Computed values

When ScMnGe (#62) is calculated with vdW-DF-cx, the calculated energy gap is 0.00 eV.
We ran HSE06 hybrid DFT on RbYbSe2 (R-3m) (-0.5% biaxial strain in the (0001) plane) (remark: doubtful: two programs disagree under PBEsol; 4f levels left out) and found that its calculated energy gap is 2.81 eV.
When RuCoAg₂Al₆ (#156) (-3.6% biaxial strain in the (10-10) plane, other dimensions held) is calculated with HSEsol+SOC, the calculated energy gap is 0.00 eV.
When PdGeS₂Se (#12) (+1.5% biaxial strain in the (010) plane, other dimensions held) is calculated with HSE06 hybrid DFT, the calculated energy gap is 2.14 eV.
We ran HSE06+D3 on Ga₂SeS (#10) and found that its calculated energy gap is 2.15 eV.
We ran GW (G₀W₀@r2SCAN) on coesite (silicon dioxide) (-2% biaxial strain in the (100) plane) and found that its calculated energy gap is 9.12 eV. As measured, unstrained SiO2 (amorphous, fused silica) has a band gap of 9.0 eV (298 K).
When Al2TeO6 (P-31m) (+1.5% biaxial strain in the (11-20) plane) is calculated with HSE06 hybrid DFT, the calculated energy gap is 3.52 eV.
When InAlSb2 (P3m1) is calculated with GW (G₀W₀@HSE06), the calculated energy gap is 1.35 eV.
When Fe₃CoPtNi (#99) is calculated with DFT-LDA, the calculated energy gap is 0.00 eV.
We ran HSE06 hybrid DFT on CdGeIn₂O₅ (#156) and found that its calculated energy gap is 1.01 eV.
We ran BEEF-vdW on zinc sulphide (#156) and found that its calculated energy gap is 2.31 eV. Experiment gives ZnS (cubic, F-43m) a band gap of 3.8 eV (single crystal).
We ran HSE06 hybrid DFT on Ta₅AgIn₄ (#123) and found that its calculated energy gap is 0.00 eV.
When Sr₃SnSe (#221) is calculated with HSE06 hybrid DFT, the calculated energy gap is 0.34 eV.
We ran DFT (PBEsol) on Hg₄SeS (#166) (on the lattice of In4SeS) and found that its calculated energy gap is 0.00 eV.
We ran PBE0 on cubic K2SnCl6 (Fm-3m) (-2.25% uniaxial strain along [110]) and found that its calculated energy gap is 4.42 eV.
When silver antimony telluride (#65) is calculated with HSE12, the calculated energy gap is 0.00 eV. Experimentally, AgSbTe2 (rocksalt, Fm-3m) has a band gap of 0.01 eV.
We ran SCAN on CsClF2 (R-3m) and found that its calculated energy gap is 4.15 eV.
We ran HSE06 hybrid DFT on LiAgBa₂Te₂F₂ (#115) (on the lattice of LiAgPb2Te2F2) and found that its calculated energy gap is 2.91 eV.
We ran M06-SX on Hf₂Ni₃Si₄ (#164) and found that its calculated energy gap is 0.00 eV.
We ran vdW-DF3-opt1 on NbMoCo (#1) and found that its calculated energy gap is 0.00 eV.
We ran GW (G₀W₀@HSE06) on RbPbBi (P63mc) and found that its calculated energy gap is 0.57 eV.
We ran r2SCAN meta-GGA on SiH₂Br₂ (#15) (at 6 GPa) and found that its calculated energy gap is 4.98 eV.
We ran TASK on SbAsTe3 (P1) and found that its calculated energy gap is 0.33 eV.
When AgCNSe (#58) (-2.4% biaxial strain in the (010) plane) is calculated with r2SCAN meta-GGA, the calculated energy gap is 2.36 eV.